Within PBEsol, InAlB2P4 [Pmm2] is found to have a vt (polycrystal) of 4.249 km/s and a θD from elastic constants of 550.7 K.
InGaSb2Se2Te4 [Pm] was studied in BEEF-vdW, where its ΔHf equals -0.21 eV/atom.
Ge3Si5 [R3m] was studied in LDA, where its cell volume per atom equals 20.3 Å^3/atom.
Within r2SCAN, cadmium telluride (CdTe) [P63/mmc] is found to have a mass per unit volume of 7.000 g/cm^3, an avg. NN distance rNN of 3.053 angstrom, a lattice parameter a of 4.309 angstrom, a lattice parameter c of 7.082 angstrom and a Cd-site bond length averaged over the 6 nearest neighbours of 3.053 angstrom. Experiment gives CdTe (cubic, F-43m) a density of 5.86 g/cm³.
Ge3N2O3 [Cmcm] (in the unit cell of Ti3N2O3) was studied in HSE06, where its calculated minimum direct band gap equals 2.634 eV.
Within HSE06+D3, SnHf2S6 [P-3m1] (at 1.5 gigapascals) is found to have a lowest Γ-point phonon frequency excluding acoustic modes (imaginary reported as negative) of 21.07 cm-1.
MgSrBaP2 [Cm] was studied in r2SCAN, where its cell volume per atom equals 28.9 Å^3/atom.
Ag2CsI3 [Immm] was studied in r2SCAN, where its electron band mass equals 0.27 m₀.